DFT results

Within r2SCAN+rVV10, KBaI3 in R-3 is found to have a density ρ of 3.64 g/cc and an E_coh of 3.37 eV atom⁻¹. CaMgS2 in R-3m was studied in r2SCAN meta-GGA, where its density ρ equals 2.63 g/cc, its formation energy with respect to competing phases equals 28 meV/atom and its E_coh equals 4.47 eV atom⁻¹. Within r2SCAN meta-GGA, YOs₂B₂ in Fddd is found to have a density ρ of 11.21 g/cc, a formation energy with respect to competing phases of -44 meV/atom, an E_coh of 7.05 eV atom⁻¹ and a D(E_F) of 0.30 per eV per atom. LiAlS2 in P3m1 was studied in r2SCAN meta-GGA, where its density ρ equals 2.36 g/cc, its formation energy with respect to competing phases equals 103 meV/atom and its E_coh equals 4.14 eV atom⁻¹. Within r2SCAN meta-GGA, ZrIr₂Zn in Fm-3m is found to have a density ρ of 14.36 g/cc, a formation energy with respect to competing phases of -3 meV/atom, an E_coh of 6.09 eV atom⁻¹ and a D(E_F) of 0.08 per eV per atom. Hf₂CoGa₈ in P4/mmm was studied in BEEF-vdW, where its density ρ equals 8.72 g/cc and its D(E_F) equals 0.36 per eV per atom. Within r2SCAN+rVV10, CdCl₂ in R-3m is found to have a density ρ of 4.11 g/cc, a formation energy with respect to competing phases of -135 meV/atom and an E_coh of 2.75 eV atom⁻¹. Experiment gives it a density of 4.047 g/cm³ (C19) and a cohesive energy of 2.53 eV per atom. Within r2SCAN+rVV10, NbMoO₅Cl in P2₁/m is found to have a density ρ of 4.35 g/cc, a formation energy with respect to competing phases of 35 meV/atom and an E_coh of 5.83 eV atom⁻¹. Within DFT (PBE), CsPt₂Ag₃ in P6/mmm is found to have a density ρ of 10.30 g/cc, a formation energy with respect to competing phases of 173 meV/atom, an E_coh of 3.09 eV atom⁻¹ and a D(E_F) of 0.63 per eV per atom. Within r2SCAN meta-GGA, Nb₅GaSn₂ in I4/mcm is found to have a density ρ of 8.73 g/cc, a formation energy with respect to competing phases of -20 meV/atom, an E_coh of 5.50 eV atom⁻¹ and a D(E_F) of 0.55 per eV per atom. RbAcTe₂ in R-3m was studied in r2SCAN+rVV10, where its density ρ equals 5.47 g/cc, its formation energy with respect to competing phases equals -118 meV/atom and its E_coh equals 4.16 eV atom⁻¹. Within r2SCAN meta-GGA, Ba₄Ac₂Al₉H in C2 (NM calculation) is found to have a density ρ of 4.82 g/cc, an E_coh of 3.47 eV atom⁻¹ and a D(E_F) of 0.331 per eV per atom. Rb₃VO₄ in P2₁/m was studied in r2SCAN meta-GGA, where its density ρ equals 3.80 g/cc, its formation energy with respect to competing phases equals 7 meV/atom and its E_coh equals 4.63 eV atom⁻¹. Within r2SCAN meta-GGA, Cs₂NaTbCl₆ in Fm-3m is found to have a density ρ of 3.53 g/cc and a formation energy with respect to competing phases of -26 meV/atom. Within r2SCAN meta-GGA, NaInTe₂O₈ in C2/m is found to have a density ρ of 5.26 g/cc, a formation energy with respect to competing phases of 143 meV/atom and an E_coh of 3.80 eV atom⁻¹. TbNi₂Sb₂ in P4/nmm was studied in r2SCAN meta-GGA, where its density ρ equals 9.00 g/cc, its formation energy with respect to competing phases equals 93 meV/atom and its D(E_F) equals 0.39 per eV per atom.